Calculations on the P_Si–P_Si center in β-Si3N4 (μ_tot(q = +1) = 1 μB, μ_tot(q = 0) = 0 μB, q = 0 in a metastable atomic configuration) with HSE06 hybrid DFT (remark: one charge is never the lowest (negative U); such energies were too low in their lab check) yield a vertical emission energy if radiative (electron capture at charge +1) of 1.33 eV, a vertical photoionization energy (electron release from charge 0) of 4.23 eV, a vertical emission energy if radiative (hole capture at charge 0) of 1.53 eV and a vertical photoionization energy (hole release from charge +1) of 4.44 eV. Calculations on a vacancy of Hf next to interstitial H in monoclinic HfO2 in P21/c (net spin 1 μB at charge -2 and 0 μB at charge -3) with DD-r2SCAN (remark: one charge is never the lowest (negative U); such values missed their lab check) yield a vertical emission energy if radiative (electron capture at charge -2) of 2.78 eV and a vertical photoionization energy (electron release from charge -3) of 5.86 eV.